First-principles data

FeAl4 (space group C2/m), spin polarisation off | DFT-r2SCAN | density: 3.69 g/cm³ | cohesive energy: 3.95 eV/atom | states at Fermi level: 0.331 per eV per atom
NbGe3 (space group P2) | DFT-r2SCAN | density: 7.17 g/cm³ | energy above competing phases: 114 meV/atom | cohesive energy: 4.65 eV/atom | states at Fermi level: 0.35 per eV per atom